First-principles data

1. Sc$_{2}$YAl$_{3}$O$_{9}$ (No. 65), P = 2 GPa: DFT-PBE maximum distance from Al to its first-shell neighbors 1.860 Å, volume change -1.090 %
2. alumotantite (AlTaO$_{4}$), biaxial ε$_{∥}$ = -3%, (100) plane: DFT-PBE maximum distance from Al to its first-shell neighbors 1.907 Å, strain perpendicular to the (100) plane 2.781 %
3. ordered ZnIn$_{0.5}$Al$_{1.5}$O$_{4}$ (No. 8), biaxial ε$_{∥}$ = -4.5%, (100) plane: DFT-PBE maximum distance from Al to its first-shell neighbors 1.999 Å, strain perpendicular to the (100) plane 3.203 %
4. YScAl$_{2}$N$_{4}$ (No. 25), biaxial ε$_{∥}$ = -0.75%, (100) plane: DFT-PBE maximum distance from Al to its first-shell neighbors 2.285 Å, strain perpendicular to the (100) plane 0.306 %
5. SrCaAl4Si4 (P2/m), -3% biaxial strain in the (001) plane: DFT-PBE maximum distance from Al to its first-shell neighbors 2.603 Å, strain perpendicular to the (001) plane 1.695 %
6. Al$_{6}$Ga$_{2}$P$_{7}$N (No. 8): DFT-PBE (remark: doubtful: the result may have an error that comes from the set-up or the analysis) maximum distance from Al to its first-shell neighbors 2.364 Å
7. SnAl$_{2}$ (No. 71), biaxial ε$_{∥}$ = -0.8%, (010) plane: DFT-PBE maximum distance from Al to its first-shell neighbors 3.195 Å, strain perpendicular to the (010) plane 0.474 %
8. Ag$_{6}$AlSb (No. 25): DFT-PBE maximum distance from Al to its first-shell neighbors 3.019 Å
9. MgGaAlO$_{4}$ (No. 74), -2.4% strain applied along the [100] axis: DFT-PBEsol maximum distance from Al to its first-shell neighbors 1.935 Å, mean lateral strain ε$_{lat}$ 0.651 %
10. TaCoAl$_{2}$ (No. 69), +0.8% strain applied along the [010] axis: DFT-PBEsol maximum distance from Al to its first-shell neighbors 2.754 Å, mean lateral strain ε$_{lat}$ -0.233 %
11. Ga3AlP4 (Pmm2), -1% uniaxial strain along [001]: DFT-PBE maximum distance from Al to its first-shell neighbors 2.377 Å, mean lateral strain ε$_{lat}$ 0.304 %
12. AlScTa$_{2}$O$_{8}$ (No. 3), P = 12 GPa: DFT-PBEsol maximum distance from Al to its first-shell neighbors 1.947 Å, volume change -5.357 %
13. ordered In$_{0.5}$GaAl$_{0.5}$O$_{3}$ (No. 8), biaxial ε$_{∥}$ = -1%, (010) plane: DFT-PBE maximum distance from Al to its first-shell neighbors 1.823 Å, strain perpendicular to the (010) plane 0.613 %
14. Ga4AlP4As (Imm2), +0.8% biaxial strain in the (001) plane: DFT-PBEsol maximum distance from Al to its first-shell neighbors 2.434 Å, strain perpendicular to the (001) plane -0.740 %
15. In2AlAsSb2 (Pm), -0.5% biaxial strain in the (010) plane: DFT-PBE maximum distance from Al to its first-shell neighbors 2.716 Å, strain perpendicular to the (010) plane 0.328 %
16. Mo$_{3}$Al (No. 71): DFT (r2SCAN) maximum distance from Al to its first-shell neighbors 3.177 Å
17. Ga3Al3NAs5 (Pm), +2.4% uniaxial strain along [001]: DFT-PBEsol maximum distance from Al to its first-shell neighbors 2.444 Å, mean lateral strain ε$_{lat}$ -0.692 %
18. GaAl3 (C2/m), -3% biaxial strain in the (001) plane: DFT-PBE maximum distance from Al to its first-shell neighbors 2.964 Å, strain perpendicular to the (001) plane 5.680 %
19. Sr2GaAl2Ge (Pmm2), -0.75% biaxial strain in the (100) plane: DFT-PBEsol maximum distance from Al to its first-shell neighbors 2.525 Å, strain perpendicular to the (100) plane 0.326 %
20. Al$_{2}$ZrO$_{5}$ (No. 63), biaxial ε$_{∥}$ = +1%, (001) plane: DFT (r2SCAN) maximum distance from Al to its first-shell neighbors 2.211 Å, strain perpendicular to the (001) plane -1.078 %
21. LaYAl$_{2}$O$_{6}$ (No. 44): DFT-PBEsol maximum distance from Al to its first-shell neighbors 1.923 Å
22. monoclinic AlGaCu3Ce (No. 10), (010) biaxial strain, ε = -1.2%: DFT (LDA) maximum distance from Al to its first-shell neighbors 2.570 Å, strain perpendicular to the (010) plane 0.841 %
23. ordered Ga$_{0.8}$Al$_{0.2}$As (No. 44), +0.75% strain applied along the [010] axis: DFT (r2SCAN) maximum distance from Al to its first-shell neighbors 2.461 Å
24. orthorhombic Al8Cu2PtRu (No. 21), (001) biaxial strain, ε = -1.5%: DFT (r2SCAN) maximum distance from Al to its first-shell neighbors 3.307 Å, strain perpendicular to the (001) plane 1.416 %